First-principles data

[r2SCAN+D3(BJ)-ATM] AlAuS2 [P2/c, monoclinic], Al(Au)[0] defect, 32-atom cell, from the pure elements (remark: doubtful: it includes the strain energy of another functional's geometry): E_form = 0.67 eV
[LDA] ordered CdSe0.6Te0.4 [I-4m2, tetragonal], V(Cd)[0] defect (site 1 of 3), 30-atom cell, from the pure elements (remark: doubtful: it includes the strain energy of another functional's geometry): E_form = 2.69 eV
[PBEsol] Ca5SrZn6 [C2/m, monoclinic], V(Zn)[0] defect (next to 7 Ca, 1 Sr and 6 Zn), 36-atom cell, from the pure elements: E_form = 0.67 eV
[SevenNet-l3i5 (machine-learned potential)] AlRu4Ti5 [P4/mmm, tetragonal], Ti(Al)[0] defect, 40-atom cell, from the pure elements: E_form = 0.88 eV
[r2SCAN+SOC] Al3C3Hf4Ta2 [C2/c, monoclinic], V(Al)[0] defect (site 1 of 2), 24-atom cell, from the pure elements (remark: doubtful: it includes the strain energy of another functional's geometry): E_form = 3.16 eV
[r2SCAN+SOC] Ga2ZnZr [P4/mmm, tetragonal], V(Zr)[0] defect, 32-atom cell, from the pure elements (remark: doubtful): E_form = 2.59 eV
[LDA] ordered LiMg0.5Zn0.5N [R3m, rhombohedral], V(Li)[0] defect (site 1 of 2), 24-atom cell, from the pure elements (remark: doubtful: it includes the strain energy of another functional's geometry): E_form = 2.13 eV
[MACE-MPA-0 (machine-learned potential)] Hg5Mg2Te7 [Cm, monoclinic], V(Mg)[0] defect (site 2 of 2), 42-atom cell, from the pure elements: E_form = 2.59 eV
[r²SCAN] CuNa5O2Te [P4/mmm, tetragonal], V(Na)[0] defect (14-fold site), 36-atom cell, from the pure elements: E_form = 2.61 eV
[PBEsol] CuTaTi [P4/nmm, tetragonal], V(Ti)[0] defect, 24-atom cell, from the pure elements: E_form = 3.08 eV
[r2SCAN+rVV10] AlCoSi [P2_1/m, monoclinic], V(Si)[0] defect, 36-atom cell, from the pure elements (remark: doubtful: it includes the strain energy of another functional's geometry): E_form = 2.45 eV
[PBEsol] PtSc6Se2 [P-62m, hexagonal], V(Sc)[0] defect (11-fold site), 27-atom cell, from the pure elements: E_form = 1.30 eV
[r2SCAN+rVV10] ordered Sc0.4In0.4Ga0.2N [R-3m, rhombohedral], V(In)[0] defect, 30-atom cell, from the pure elements: E_form = 5.35 eV
[HSE06] CuGe [P6_3/mmc, hexagonal], V(Cu)[0] defect, 32-atom cell, Ge-rich (remark: doubtful: it includes the strain energy of another functional's geometry): E_form = 0.88 eV
[HSE06] BaLaO5Ti2 [P4/mmm, tetragonal], La(i)[0] defect, 36-atom cell, from the pure elements (remark: doubtful: it includes the strain energy of another functional's geometry): E_form = 7.98 eV
[SG4] InGa2AlS6 [C2/c], neutral In interstitial, 40-atom cell, from the pure elements (remark: doubtful: it includes the strain energy of another functional's geometry): E_form = 1.67 eV
[rev-vdW-DF2] Zr3GeSi [C2/m], neutral Zr vacancy (next to 2 Ge and 2 Si), 30-atom cell, from the pure elements (remark: doubtful: it includes the strain energy of another functional's geometry): E_form = 3.24 eV
[r2SCAN+D3(BJ)] Ti2Sn2SSe7 [P3m1], neutral S-on-Se antisite (site 7 of 7), 36-atom cell, from the pure elements: E_form = -0.27 eV
[MACE-MPA-0 (machine-learned potential)] La3N6W2 [I4/mmm, tetragonal], B(i)[0] defect, 33-atom cell, from the pure elements: E_form = 1.29 eV
[PBEsol] AsNTi3 [Cmcm, orthorhombic], N(As)[0] defect, 30-atom cell, from the pure elements: E_form = 0.97 eV
[OFR2] GaLaNPt [P4/nmm, tetragonal], V(Pt)[0] defect, 32-atom cell, from the pure elements (remark: doubtful: it includes the strain energy of another functional's geometry): E_form = 2.33 eV
[HSE06] LaMg2Zn4 [I4/mmm, tetragonal], V(Mg)[0] defect, 28-atom cell, from the pure elements (remark: doubtful: it includes the strain energy of another functional's geometry): E_form = 0.62 eV
[WC] ordered CdS0.875Se0.125 [Pmm2, orthorhombic], V(Cd)[0] defect (site 1 of 6), 32-atom cell, from the pure elements (remark: doubtful: it includes the strain energy of another functional's geometry): E_form = 3.87 eV
[r²SCAN] Ca2AgGa6Sn [P-4m2], neutral Sn-on-Ga antisite (site 3 of 4), 30-atom cell, from the pure elements: E_form = 0.77 eV